Task: estimate the PBEsol ΔSCF on r2SCAN geometries result for a defect pair of Ge replacing Al and a vacancy on the O sublattice in sapphire (Al2O3) (charge +1, atom: Ge with 5 O at 1.91 to 2.43 Å, part of the defect) (remark: such values missed their lab check).
Answer: Ge 2p core-level binding energy shift relative to substitutional Ge on the Al site in charge state +1 -0.90 eV

Q: What does ωB97M-V/C-PCM//B3LYP-D4 give for the aqueous oxidation of the Si-H bond of Si(OH)F2-H by peracetic acid (3 further explicit waters, etchant at 1 mol/L, multistep oxidation) (remark: this method missed its lab check; in ωB97M-V/SMD it lies below a neighboring minimum, so is no barrier from that side)?
A: The ΔG(separated reactants → TS2) at 25 °C (H transfer) is 44.2 kJ/mol.

Q: What does rev-vdW-DF2 give for fcc Ir (Fm-3m, No. 225)?
A: The nearest-neighbour Ir-Ir distance is 2.729 Å.

Q: What does rev-vdW-DF2 give for the decomposition of surface-bound CH3CC to surface-bound CH2CC and hydrogen adatom on Ru(0001)?
A: The r(C···H) of the scissile bond in the transition structure is 1.59 Å, the TS imaginary mode frequency with a frozen slab (absolute value) is 912 cm^-1, the q_Bader(ads) at the TS is -0.73 e and the ZPE correction to the forward barrier is -0.16 eV.

Task: estimate the PBE0-D3(BJ)//ωB97X-D3(BJ) result for the gas-phase dissociative ionization e⁻ + Ni(EtCp)F → Ni(EtCp) + F⁺ + 2 e⁻ (remark: not checked against measurements).
Answer: thermodynamic threshold energy at 0 K 22.66 eV

Q: What does r2SCAN+rVV10 give for the reaction SiCl3CH3(g) → SiCl2CH3* + Cl* (dissociative adsorption; SiCl2CH3 goes to the C atom and Cl to the Si atom) at an atom of a step's edge and a top atom bonded to it (bare Si and bare C) on otherwise H-covered 4H-SiC(000-1) with bilayer steps (2.62 nm² cell) (remark: not checked against measurements)?
A: The adsorption energy before reaction (negative if bound) is -0.54 eV and the energy of reaction, from isolated reactants to product is -3.23 eV.

Task: estimate the harmonic transition-state theory on optB88-vdW//rev-vdW-DF2 result for the elementary step *Al(CH3)2 + *MoCl5 → *Al(CH3)2Cl + *MoCl4 on the Mo(111) surface (remark: the same calculation in rev-vdW-DF2 missed its lab check on barriers; no saddle was found on the path; further bonds break past the saddle).
Answer: log10 of the reverse reaction rate per site in s⁻¹ at unit coverages and 300 °C 6.4

Q: What does RPBE + transition-state theory with r2SCAN vibrations give for the Au vacancy on Al-terminated P21/m AuAl(001) (ideal cut, lowest-energy termination, cell with β = 92°) (remark: the same calculation in r2SCAN missed its lab check on pure metals' adatoms; its lowest form is Au vacancy plus Al on Au's site plus Au on Al's site; a lower path may exist; may depend on the cell's size; this ideal face wouldn't be stable in equilibrium)?
A: The log10 of the defect diffusion coefficient along [010] in cm²/s at 300 °C is -11.2.

Q: What does r²SCAN give for a Ga self-interstitial in wurtzite GaN (P63mc, No. 186) (charge +3, atom: Ga with 6 N at 1.95 to 2.49 Å and 6 Ga at 2.41 to 2.58 Å, part of the defect)?
A: The ground-state Bader charge of Ga is 1.54 e and the change in Ga Bader charge relative to the perfect crystal is -0.07 e.

Q: What does LC-ωPBE-D3(BJ)/SMD//B3LYP-D4 give for the aqueous cleavage of the Si-Si bond of Si(SiH3)(CH3)(OH)-SiH3 (a cluster model of silicon with carbon) by HF2⁻ (plus 3 explicit H2O, etchant conc. 1 M, proceeding associatively) (remark: this method missed its lab check)?
A: The largest free energy barrier at 25 °C measured from the reactants or any preceding minimum is 87.0 kJ/mol and the log10 of the Eyring rate constant per bond (s⁻¹) at 25 °C and 1 M etchant is -2.5.

Q: What does B3LYP-D4/C-PCM give for the H3PO4-aided reaction of liquid water with Si(SiH3)3-F (a cluster model of silicon after a halogen etch) that breaks the Si-F bond (1 M etchant, +3 explicit H2O, direct reaction, no adduct formed) (remark: this method missed its lab check)?
A: The Gibbs free energy increase at 25 °C between the two points that define the ωB97M-V barrier is 77.7 kJ/mol.

Q: What does r2SCAN+rVV10 + harmonic transition-state theory on rescaled rev-vdW-DF2 geometries and vibrations give for diffusion of subsurface H toward the Si-terminated IrSi(011) surface (axes b < a < c, the most weakly bound atom of an adsorbed layer of 10.2 H atoms/nm² (8 per cell), with the others left on the surface, from its most stable site up to 2.15 Å deep to that on the surface, no tunneling) (remark: not checked against measurements)?
A: The log₁₀ k (T = 200 °C, k in s⁻¹) is 11.7, the log₁₀ k (T = 300 °C, k in s⁻¹) is 12.0 and the log₁₀ k (T = 400 °C, k in s⁻¹) is 12.1.

Q: What does GGA-PBEsol give for epitaxial Ni strained to the in-plane lattice of Rh(110) (remark: the same calculation in r2SCAN+rVV10 missed its lab check on wetting; two layers have merged into one denser, buckled layer)?
A: The energy change per atom on transferring metal from its unstrained bulk to monolayer 3 is 0.02 eV.

Q: What does PBEsol on r2SCAN+rVV10 geometries give for TiO2 in the rutile structure with Bi on 2 of the Ti sites and 1 O site left vacant in 12 formula units (most stable configuration found, fully relaxed, Pm symmetry, ideal rutile axes, a ≤ b) (remark: not checked against measurements; the rutile cell is partly reconstructed; the rutile cell can't hold a distortion that may lower it; its symmetry isn't settled)?
A: The average a-axis dynamical effective charge of bismuth is 4.36 e, the mean Born charge of bismuth in the b direction is 4.36 e, the ⟨Z*cc⟩ of Bi is 5.61 e, the average a-axis dynamical effective charge of titanium is 5.68 e, the mean Born charge of titanium in the b direction is 5.68 e and the ⟨Z*cc⟩ of Ti is 6.11 e.

Q: What does ωB97M-V//ωB97X-D3(BJ) give for gaseous Nb(NtBu)Br⁻ (anion of: bromo(tert-butylimido)niobium)?
A: The spin degeneracy of the electronic ground state is 4.

Q: What does HSE06 on r2SCAN geometries give for Mo_i in amorphous Zr2Al2O7 (net charge +5, Fermi energy at midgap, cell average over ground-state sites) (remark: not checked against measurements; a learned potential made the glass)?
A: The E_sol vs. isolated Mo atom is -3.95 eV.

Task: estimate the optB88-vdW//rev-vdW-DF2 result for the reaction Al(CH3CH(CH2)CH3)(dmap)* → Al(dmap)* + CH3CH(CH2)CH3* on Al/Ni-terminated NiAl(110) (dmap: 1-dimethylamino-2-propoxide) (remark: the same calculation in rev-vdW-DF2 missed its lab check).
Answer: Ea from the adsorbed reactant 1.11 eV

Q: What does GGA-PBEsol give for the band of the antisymmetric Si-Cl stretch of Cl bonded to Si (one mode per cell) at the reacting site after the step SiH2Cl2(g) → SiHCl2* + H* (at two bonded surface atoms (bare Ge and bare Ge)) on Si(110) with adsorbed H covering the rest of the surface (in-plane cell area of 1.3 nm²) (remark: not checked against measurements; the product may have lower forms)?
A: The surface-normal component of the infrared intensity per cell is 0.1 km/mol.

Task: estimate the ωB97M-V/SMD//B3LYP-D4 result for the intermediate in the aqueous oxidation of the Ge-H bond of Ge(OH)3-H by H2O2 (3 further explicit waters, etchant at 1 mol/L, multistep oxidation; at this point: adduct).
Answer: bond order (Wiberg) of the Ge–H linkage to the departing fragment 0.85, IAO atomic charge at the Ge centre 1.45 e and charge of the departing H atom in the intrinsic atomic orbital basis -0.14 e

Q: What does r2SCAN+rVV10 give for a parallel bilayer of PtS2 on H-MoTe2 in AbA AbC stacking (sites labeled bottom to top, uppercase for anions and lowercase for cations, strained to the same lattice parameter) (remark: not checked against measurements)?
A: The energy difference ΔE with respect to the AbA BcA stacking order is 101.35 meV per unit cell, the d_int (distance between the layers' facing atomic planes) is 3.975 Å and the potential step ΔV (upper minus lower vacuum) is -113.5 mV.

Task: estimate the r2SCAN-D4/SMD//B3LYP-D4 result for the aqueous cleavage of the Zr-O bond of Zr(OH)3-OSi(OH)3 (a cluster model of a silicate of Zr) by acid hydrolysis with H3O⁺ (3 further explicit waters, etchant at 1 mol/L, hydrolysis) (remark: this method missed its lab check; the metal has fewer neighbors than in many solids, so may react far more easily than its film; the metal may hold too few waters; ωB97M-V's barriers on metals are below measured ones; forms with a further bridge, which can be much lower, were left out).
Answer: largest free energy barrier at 25 °C measured from the reactants or any preceding minimum 57.0 kJ/mol and log10 of the Eyring rate constant per bond (s⁻¹) at 25 °C and 1 M etchant 2.8

Q: What does rev-vdW-DF2 give for CH3OH(ads) → CH3(ads) + OH(ads) on NiSi2(111) with Si termination?
A: The r(C···O) of the scissile bond in the transition structure is 2.07 Å, the TS imaginary mode frequency with a frozen slab (absolute value) is 384 cm^-1, the q_Bader(ads) at the TS is -0.48 e and the ZPE correction to the forward barrier is -0.16 eV.

Q: What does r²SCAN give for a Ga atom (neighbours O at 1.81, 1.82 and 1.86 Å; H at 1.61 Å; nearest metal Zn at 2.98 Å; 1.61 Å from the defect) at an O vacancy holding one H (charge +1; as H on metal; the missing O was bonded to 2 Ga and 1 Zn; nearest metals Ga at 1.7 Å, Zn at 1.8 Å, Ga at 2.1 Å, Zn at 3.6 Å and In at 3.6 Å) in amorphous InGaZnO4 (cooled at 3 K/ps) (remark: not checked against measurements; a learned potential made the glass; includes a lasting rearrangement of the glass; without the cell's charged background, about 0.2 eV higher per unit of positive charge; with the core hole its sign may differ)?
A: The initial-state gallium 1s core-electron binding energy minus its mean value in the film without defects is 0.12 eV and the Ga 1s binding energy shift in the initial-state approximation, relative to the same atom without the defect is 0.49 eV.

Q: What does ωB97M-V//ωB97X-D3(BJ) give for the gas-phase dissociative ionization e⁻ + Ga(allyl)Me → GaMe + allyl⁺ + 2 e⁻ (remark: not checked against measurements)?
A: The thermodynamic threshold energy at 0 K is 8.74 eV.

Q: What does HSE give for In replacing Sc in cubic Sc2O3 (Wyckoff 8a site, 6-fold coordinated by O, mean neighbour distance 2.12 Å) (remark: this charge state isn't settled)?
A: The nearest-neighbor In-O distance (charge state +1) is 2.14 Å, the magnitude of the In displacement from its lattice site for defect charge +1 is 0.06 Å, the nearest-neighbor In-O distance (charge state 0) is 2.17 Å, the magnitude of the In displacement from its lattice site for defect charge 0 is 0.00 Å, the nearest-neighbor In-O distance (charge state -2) is 2.47 Å and the magnitude of the In displacement from its lattice site for defect charge -2 is 0.51 Å.

Q: What does unimolecular rate theory on r2SCAN-D4//PBE0-D3(BJ) give for gaseous cyclo[CH(CH2CH3)CH2CH2CH2CH2] (10 Pa partial pressure, N2 buffer gas at 100 Pa) (remark: the same calculation in ωB97M-V missed its lab check on main-group rates; faster routes may be missing)?
A: The log10(k_max / s⁻¹) for total one-step unimolecular decomposition at 100 °C, with k_max an upper bound is -23.2, the log10(k_max / s⁻¹) for total one-step unimolecular decomposition at 200 °C, with k_max an upper bound is -14.0, the log10(k_max / s⁻¹) for total one-step unimolecular decomposition at 300 °C, with k_max an upper bound is -8.0, the log10(k_max / s⁻¹) for total one-step unimolecular decomposition at 400 °C, with k_max an upper bound is -3.8 and the lower bound on decomposition temperature T_dec, defined by a total one-step unimolecular rate of 0.01 s⁻¹ is 455 °C.

Task: estimate the ωB97M-V//ωB97X-D3(BJ) result for the gas-phase ligand-exchange reaction MoO2F2 + Si2H6 → MoH(O)2F + SiH3SiH2F (remark: not checked against measurements).
Answer: Δ‡H at 298 K (singlet PES, referenced to separated reactants) 68.0 kJ/mol

Task: estimate the r2SCAN-D4//ωB97X-D3(BJ) result for the gas-phase dissociative ionization e⁻ + FeCpCl → FeCl⁺ + Cp + 2 e⁻ (remark: not checked against measurements).
Answer: thermodynamic threshold energy at 0 K 11.77 eV

Q: What does rev-vdW-DF2//r2SCAN+rVV10 give for the reaction BuPO3H2 → PC4H10O3* + H* (BuPO3H2 = butylphosphonic acid) on amorphous HfO2 surface bearing 6.7 OH groups per nm² (A = 1.19 nm² per cell) (remark: not checked against measurements; one patch of a glass that a learned potential made)?
A: The energy of the adsorbed products relative to the separated reactants is -2.15 eV.

Task: estimate the HSE06 on r2SCAN geometries result for β-Ga2O3 (C2/m) with substitutional H_O at a concentration of 1.6×10²¹ cm⁻³ (2.78% of O sites) (neutral dopants periodically arranged on Cs sites adjoining 3 Ga (including 1 tetrahedral), undoped lattice constants from r2SCAN, SOC omitted) (remark: this method missed its lab check; another form is close in energy, and other methods may prefer it).
Answer: Drude optical mass parallel to a for the undoped host bands rigidly filled with the same number of conduction electrons 0.482 m₀, optical effective mass along b of the undoped host in the rigid-band approximation at the same electron concentration 0.460 m₀ and optical mass m*_opt normal to the ab plane (undoped host, rigid bands, same electron concentration) 0.457 m₀

Task: estimate the r2SCAN on HSE06 geometries result for interstitial C in β-Si3N4 (P63/m) (charge -1, spin 1/2, about Cs symmetry, nucleus: N with 1 C at 1.47 Å and 1 Si at 1.90 Å, part of the defect and with the most spin) (remark: in a test radical the isotropic part was over 25% off the all-electron value).
Answer: isotropic hyperfine parameter A_iso of ¹⁴N 50.9 MHz and axial part b of the ¹⁴N hyperfine interaction (A∥ = a_iso + 2b) 39.8 MHz

Q: What does ωB97M-V/C-PCM//B3LYP-D4 give for the aqueous oxidation of the Si-H bond of Si(NH2)3-H (a cluster model of hydrogen-rich nitride or polysilazane) by HO2⁻ (3 further explicit waters, etchant at 1 mol/L, multistep oxidation) (remark: this method missed its lab check; the change with temperature is unreliable; probably too high, as this functional overestimates saddles with a long O-O bond)?
A: The log10 of the Eyring rate constant per bond (s⁻¹) at 80 °C and 1 M etchant is 1.2.